DFT results

Task: estimate the r²SCAN result for Al3 Ni2 Ta1 (space group Cmmm) (constrained to the Ti2TaAl3 lattice) (remark: without LO-TO splitting).
Answer: highest optical phonon frequency at Γ 309 cm⁻¹